An O atom (bonded to 1 In, 2 Ga and 1 Zn; 3.78 Å from the defect) at an O vacancy holding two H (charge +2; as one H on metal and a hydroxyl; the missing O was bonded to 3 Ga; nearest metals Ga at 1.6 Å, Ga at 2.1 Å, Ga at 2.7 Å, Ga at 2.9 Å and In at 3.4 Å) in InGaZnO$_4$ quenched into the amorphous state at 3 K ps⁻¹ was studied in r2SCAN (remark: such values missed their lab check; a learned potential made the glass; includes a lasting rearrangement of the glass), where its quadrupole coupling C_Q of ¹⁷O equals -2.90 MHz and its field-gradient asymmetry η equals 0.52.

An O atom (bonded to 3 In and 1 Ga; 3.20 Å from the defect) at an O vacancy holding one H (charge +1; as H on metal; the missing O was bonded to 1 In and 2 Ga; nearest metals Ga at 2.1 Å, Ga at 2.5 Å, In at 3.1 Å, Ga at 3.2 Å and Ga at 3.6 Å) in amorphous oxide of In and Ga in the atomic ratio 2:1 was studied in HSE06 on r2SCAN geometries (remark: such values missed their lab check; a learned potential made the glass), where its quadrupole coupling C_Q of ¹⁷O equals -3.05 MHz.

Within LAK on r2SCAN geometries, an O atom (bonded to 1 In, 1 Ga and 1 Zn at 1.82 to 2.05 Å) in In-Ga-Zn oxide (amorphous, 1:1:2 metal atomic ratio) (pristine, quenched model 6) (remark: such values missed their lab check; a learned potential made the glass; the sign means little, as η is near 1) is found to have a quadrupole coupling C_Q of ¹⁷O of 4.43 MHz.

Within LAK on r2SCAN geometries, an O atom (bonded to 2 In and 1 Ga at 1.80 to 2.16 Å) in In-Ga-Zn oxide (amorphous, 10:1:1 metal atomic ratio) (pristine, quenched model 4) (remark: such values missed their lab check; a learned potential made the glass) is found to have a quadrupole coupling C_Q of ¹⁷O of 4.31 MHz.

Within HSE06 on r2SCAN geometries, an O atom (bonded to 1 In, 1 Ga and 1 Zn at 1.85 to 2.14 Å) in In-Ga-Zn oxide (amorphous, 4:2:3 metal atomic ratio) (pristine, quenched model 3) (remark: such values missed their lab check; a learned potential made the glass) is found to have a quadrupole coupling C_Q of ¹⁷O of 4.77 MHz.

An O atom (bonded to 1 In, 1 Ga and 1 Zn; 2.19 Å from the defect) at interstitial H (charge -1; as H on metal; nearest metals Zn at 1.7 Å, In at 1.9 Å, Zn at 2.5 Å, Ga at 3.0 Å and In at 3.1 Å) in In-Ga-Zn oxide (amorphous, 3:1:1 metal atomic ratio) was studied in HSE06 on r2SCAN geometries (remark: such values missed their lab check; a learned potential made the glass; usually not the lowest form at this charge), where its quadrupole coupling C_Q of ¹⁷O equals 5.24 MHz.

An O atom (bonded to 1 In and 2 Ga; 2.96 Å from the defect) at an O vacancy (charge +2; the missing O was bonded to 2 In and 1 Ga; nearest metals In at 2.2 Å, In at 2.2 Å, Ga at 2.3 Å, Ga at 3.5 Å and Ga at 3.5 Å) in amorphous oxide of In and Ga in the atomic ratio 1:1 was studied in LAK on r2SCAN geometries (remark: such values missed their lab check; a learned potential made the glass), where its quadrupole coupling C_Q of ¹⁷O equals 5.81 MHz.

Within r2SCAN with semicore states, an O atom (bonded to 2 Ga and 2 Zn at 1.83 to 2.47 Å) in In-Ga-Zn oxide (amorphous, 1:3:6 metal atomic ratio) (pristine, quenched model 4) (remark: such values missed their lab check; a learned potential made the glass) is found to have a quadrupole coupling C_Q of ¹⁷O of 3.47 MHz.

Within HSE06 on r2SCAN geometries, an O atom (bonded to 3 Ga; 2.71 Å from the defect) at an O vacancy holding one H (charge +1; as H on metal; the missing O was bonded to 3 Ga; nearest metals Ga at 1.7 Å, Ga at 1.9 Å, Ga at 2.0 Å, Zn at 3.5 Å and Zn at 3.5 Å) in In-Ga-Zn oxide (amorphous, 1:3:2 metal atomic ratio) (remark: such values missed their lab check; a learned potential made the glass) is found to have a quadrupole coupling C_Q of ¹⁷O of 6.42 MHz.

Within LAK on r2SCAN geometries, an O atom (bonded to 3 In and 1 Ga; 3.37 Å from the defect) at an O vacancy (charge +2; the missing O was bonded to 3 In and 1 Ga; nearest metals In at 2.1 Å, In at 2.5 Å, In at 2.5 Å, Ga at 2.8 Å and Ga at 3.7 Å) in In-Ga-Zn oxide (amorphous, 3:2:1 metal atomic ratio) (remark: such values missed their lab check; a learned potential made the glass) is found to have a quadrupole coupling C_Q of ¹⁷O of 1.61 MHz.

Within r2SCAN, an O atom (neighbours Zn at 1.92 Å (which has 4 O), Zn at 1.94 Å (4 O), Zn at 1.95 Å (4 O), Zn at 2.14 Å (4 O); 2.42 Å from the defect) at interstitial H (charge -1; as H on metal; nearest metals Zn at 1.6 Å, Zn at 1.7 Å, Zn at 2.7 Å, Zn at 2.7 Å and Zn at 2.8 Å) in amorphous oxide of In and Zn in the atomic ratio 1:5 (remark: such values missed their lab check; a learned potential made the glass; usually not the lowest form at this charge) is found to have a quadrupole coupling C_Q of ¹⁷O of 2.88 MHz and a field-gradient asymmetry η of 0.76.

An O atom (bonded to 3 In and 1 Zn; 3.59 Å from the defect) at interstitial H (charge -1; as a hydroxyl; nearest metals Zn at 2.4 Å, Zn at 2.5 Å, In at 2.5 Å, In at 2.6 Å and In at 2.7 Å) in amorphous oxide of In and Zn in the atomic ratio 1:1 was studied in r2SCAN (remark: such values missed their lab check; a learned potential made the glass; it may ionize in a larger cell; metals trap two of the electrons, and in HSE06 such forms are almost never as stable as charge +1; includes a lasting rearrangement of the glass), where its quadrupole coupling C_Q of ¹⁷O equals 2.36 MHz and its field-gradient asymmetry η equals 0.48.

An O atom (bonded to 1 In, 1 Ga and 1 Zn; 2.04 Å from the defect) at interstitial H (charge +1; as a hydroxyl; nearest metals In at 2.6 Å, In at 2.7 Å, In at 2.8 Å, Ga at 2.8 Å and In at 2.9 Å) in In-Ga-Zn oxide (amorphous, 3:1:2 metal atomic ratio) was studied in LAK on r2SCAN geometries (remark: such values missed their lab check; a learned potential made the glass), where its quadrupole coupling C_Q of ¹⁷O equals -4.65 MHz.

An O atom (bonded to 3 In; 3.74 Å from the defect) at interstitial H (charge -1; as a hydroxyl; nearest metals Ga at 2.5 Å, Ga at 2.5 Å, In at 2.5 Å, In at 2.6 Å and In at 2.7 Å) in amorphous oxide of In and Ga in the atomic ratio 3:1 was studied in LAK on r2SCAN geometries (remark: such values missed their lab check; a learned potential made the glass; metals trap two of the electrons, and in HSE06 such forms are almost never as stable as charge +1), where its quadrupole coupling C_Q of ¹⁷O equals -3.17 MHz.

Within HSE06 on r2SCAN geometries, an O atom (bonded to 1 Ga and 2 Zn; to 1 Ga and 3 Zn without the defect; 2.83 Å from the defect) at an O vacancy holding two H (charge 0; as two H on metals; the missing O was bonded to 1 In, 1 Ga and 2 Zn; nearest metals Zn at 2.0 Å, Zn at 2.0 Å, Ga at 2.5 Å, In at 2.8 Å and Zn at 3.1 Å) in amorphous In-Ga-Zn oxide (In:Ga:Zn = 2:1:2) (remark: such values missed their lab check; a learned potential made the glass; includes a lasting rearrangement of the glass; the sign means little, as η is near 1) is found to have a quadrupole coupling C_Q of ¹⁷O of -5.03 MHz.

Within HSE06 on r2SCAN geometries, an O atom (bonded to 3 Ga at 1.80 to 1.90 Å) in amorphous Ga$_2$O$_3$ (pristine, quenched model 4) (remark: such values missed their lab check; a learned potential made the glass) is found to have a quadrupole coupling C_Q of ¹⁷O of 5.11 MHz.